## GaInSc2O6 [P-3m1], under uniaxial strain of -1% in the [0001] direction
DFT-PBEsol results
remark: without LO-TO splitting
ω_max(Γ): 647 cm-1

## ordered Sc0.2In0.8N [I4/m]
DFT-r2SCAN results
remark: without LO-TO splitting
ω_max(Γ): 520 cm-1